First-principles data

Boltzmann equation in PET-MAD, on a structure that the potential relaxed and DFT didn't predicts that HgPbAs6P8 [Pnma] (temperature: 300) has a proportion of heat-carrying phonon scattering due to 4-phonon interactions at room temperature (Peierls-Boltzmann equation, machine-learning force field) of 7 %, a phonon mean free path at 50% cumulative lattice thermal conductivity at room temperature (BTE, machine-learning potential) of 13.9 nm, a lattice thermal conductivity κa at room temperature (Boltzmann transport, ML potential) of 0.38 W/mK, a κ_lat along the b axis at room temperature from the phonon Boltzmann equation with a machine-learned potential of 1.98 W/mK and a lattice thermal conductivity κL in the c direction at room temperature from the phonon BTE with a machine learning interatomic potential of 0.33 W/mK.